amorphous InGaZnO<sub>4</sub> (a-InGaZnO<sub>4</sub>), O atom (bonded to 1 In, 1 Ga and 1 Zn; 3.75 Å from the defect) at interstitial H (charge +1; as a hydroxyl; nearest metals Ga at 2.5 Å, Zn at 2.5 Å, Zn at 2.5 Å, Zn at 2.6 Å and Ga at 3.0 Å) / DFT (r2SCAN) (remark: such values missed their lab check; a learned potential made the glass) / ¹⁷O C_Q: -2.67 MHz / electric-field-gradient (EFG) asymmetry η: 0.78
amorphous In-Ga-Zn oxide (In:Ga:Zn = 2:1:1), O atom (bonded to 3 In and 1 Zn at 2.01 to 2.13 Å), defect-free, quenched sample 2 / DFT (r2SCAN) (remark: such values missed their lab check; a learned potential made the glass) / ¹⁷O C_Q: -1.50 MHz / electric-field-gradient (EFG) asymmetry η: 0.82
amorphous In-Ga oxide (In:Ga = 1:1), O atom (bonded to 1 In and 2 Ga at 1.85 to 2.09 Å) (the lower in coupling of 2 such), defect-free, quenched sample 4 / r2SCAN with semicore states (remark: such values missed their lab check; a learned potential made the glass) / ¹⁷O C_Q: 4.88 MHz
non-crystalline Ga-Zn oxide of metal composition Ga:Zn = 1:2, O atom (bonded to 2 Ga and 1 Zn; 3.17 Å from the defect) at interstitial H (charge +1; as a hydroxyl; nearest metals Zn at 2.3 Å, Zn at 2.4 Å, Ga at 2.5 Å, Zn at 2.5 Å and Zn at 2.6 Å) / DFT (r2SCAN) (remark: such values missed their lab check; a learned potential made the glass) / ¹⁷O C_Q: 5.71 MHz / electric-field-gradient (EFG) asymmetry η: 0.23
a-InGaZnO (In:Ga:Zn = 2:3:1), O atom (bonded to 3 Ga and 1 Zn; 3.82 Å from the defect) at interstitial H (charge +1; as a hydroxyl; nearest metals Ga at 2.4 Å, Zn at 2.8 Å, In at 2.8 Å, In at 3.4 Å and In at 3.5 Å) / HSE06 on r2SCAN geometries (remark: such values missed their lab check; a learned potential made the glass) / ¹⁷O C_Q: -2.21 MHz
amorphous Ga2O3, O atom (bonded to 3 Ga; 3.91 Å from the defect) at an O vacancy holding one H (charge +1; as H on metal; the missing O was bonded to 4 Ga; nearest metals Ga at 1.8 Å, Ga at 2.1 Å, Ga at 2.2 Å, Ga at 2.3 Å and Ga at 3.4 Å) / LAK on r2SCAN geometries (remark: such values missed their lab check; a learned potential made the glass) / ¹⁷O C_Q: 5.58 MHz
amorphous In-Zn oxide (In:Zn = 1:3), O atom (bonded to 1 In and 3 Zn; 3.64 Å from the defect) at interstitial H (charge -1; as a hydroxyl; nearest metals Zn at 2.3 Å, Zn at 2.4 Å, Zn at 2.5 Å, Zn at 2.7 Å and Zn at 2.9 Å) / HSE06 on r2SCAN geometries (remark: such values missed their lab check; a learned potential made the glass; it may ionize in a larger cell; metals trap two of the electrons, and in HSE06 such forms are almost never as stable as charge +1; includes a lasting rearrangement of the glass) / ¹⁷O C_Q: -2.60 MHz
amorphous In-Ga-Zn oxide (In:Ga:Zn = 2:2:1), O atom (bonded to 2 In, 1 Ga and 1 Zn; 2.66 Å from the defect) at interstitial H (charge -1; as a hydroxyl; nearest metals Ga at 2.3 Å, Ga at 2.8 Å, In at 2.9 Å, Zn at 2.9 Å and In at 3.3 Å) / HSE06 on r2SCAN geometries (remark: such values missed their lab check; a learned potential made the glass; metals trap two of the electrons, and in HSE06 such forms are almost never as stable as charge +1; includes a lasting rearrangement of the glass) / ¹⁷O C_Q: 3.25 MHz